| Crystal | Case | Theory | Remark | In 1s binding energy shift in the initial-state approximation, relative to the In mean in the pristine film [eV] | In 1s binding energy shift in the initial-state approximation, relative to the same atom without the defect [eV] |
|---|---|---|---|---|---|
| amorphous phase of InGaZnO$_{4}$ (270 K/ps quench) | In atom (with a share of the trapped electrons; neighbours O at 2.19 and 2.21 Å; nearest metal Zn at 3.09 Å; 3.0 Å from the defect) at interstitial H (charge -1; as a hydroxyl; nearest metals Ga at 2.6 Å, Zn at 2.6 Å, Ga at 2.7 Å, Zn at 2.7 Å and In at 3.0 Å) | DFT (r2SCAN) | not checked against measurements; a learned potential made the glass; it may ionize in a larger cell; metals trap two of the electrons, and in HSE06 such forms are almost never as stable as charge +1; includes a lasting rearrangement of the glass; without the cell's charged background, about 0.2 eV higher per unit of positive charge; with the core hole its sign may differ | -0.15 | -0.71 |